{"formula": "La3PtGa10", "sg": "Pmmm", "xc": "DFT (r2SCAN)", "interband ε2 (3 eV)": 17, "interband ε2 (5 eV)": 8.7}
{"formula": "Pt₂La₂Sr", "sg": "P4/mbm, #127", "xc": "DFT (r2SCAN)", "interband ε2 (3 eV)": 11, "interband ε2 (5 eV)": 7.6}
{"formula": "Zn₃Rh₂La₂", "sg": "C2/m, #12", "xc": "DFT (r2SCAN)", "interband ε2 (0.5 eV)": 42, "interband ε2 (0.75 eV)": 35, "interband ε2 (1 eV)": 36, "interband ε2 (1.25 eV)": 29, "interband ε2 (1.5 eV)": 21, "interband ε2 (2 eV)": 17}
{"formula": "Pt₈PdCa₂Sr", "sg": "R3̄m, #166", "xc": "DFT (r2SCAN)", "interband ε2 (0.5 eV)": 76, "interband ε2 (0.75 eV)": 47, "interband ε2 (1 eV)": 44, "interband ε2 (1.25 eV)": 36, "interband ε2 (1.5 eV)": 36, "interband ε2 (2 eV)": 22}
{"formula": "Zn₇Cu", "sg": "P6̄m2, #187", "xc": "DFT (r2SCAN)", "interband ε2 (0.5 eV)": 50, "interband ε2 (0.75 eV)": 11, "interband ε2 (1 eV)": 5.3, "interband ε2 (1.25 eV)": 6.1, "interband ε2 (1.5 eV)": 27, "interband ε2 (2 eV)": 50}
{"formula": "Zr2Pd3Zn2", "sg": "C2/m", "xc": "DFT (r2SCAN)", "interband ε2 (0.5 eV)": 79, "interband ε2 (0.75 eV)": 56, "interband ε2 (1 eV)": 43, "interband ε2 (1.25 eV)": 33, "interband ε2 (1.5 eV)": 23, "interband ε2 (2 eV)": 15}
{"formula": "MgRu2Al2", "sg": "P4/mbm", "xc": "DFT (r2SCAN)", "interband ε2 (0.5 eV)": 34, "interband ε2 (0.75 eV)": 68, "interband ε2 (1 eV)": 33, "interband ε2 (1.25 eV)": 22, "interband ε2 (1.5 eV)": 19, "interband ε2 (2 eV)": 14}
{"formula": "PdLaGe₂", "sg": "Immm, #71", "xc": "DFT (r2SCAN)", "interband ε2 (3 eV)": 14, "interband ε2 (5 eV)": 9.2}
{"formula": "Zn₈Pd₃Ba₃", "sg": "Immm, #71", "xc": "DFT (r2SCAN)", "interband ε2 (3 eV)": 8.8, "interband ε2 (5 eV)": 3.7}
{"formula": "GaScLa₂", "sg": "P2₁/m, #11", "xc": "DFT (r2SCAN)", "interband ε2 (0.5 eV)": 68, "interband ε2 (0.75 eV)": 54, "interband ε2 (1 eV)": 43, "interband ε2 (1.25 eV)": 39, "interband ε2 (1.5 eV)": 31, "interband ε2 (2 eV)": 24}
{"formula": "Al₄ZnAg₃Y₂", "sg": "P4̄m2, #115", "xc": "DFT (r2SCAN)", "interband ε2 (3 eV)": 12, "interband ε2 (5 eV)": 6.3}
{"formula": "Ta₃CrSr₄O₁₂", "sg": "Im3̄m, #229", "xc": "r²SCAN+U", "interband ε2 (3 eV)": 0.21, "interband ε2 (5 eV)": 1.3}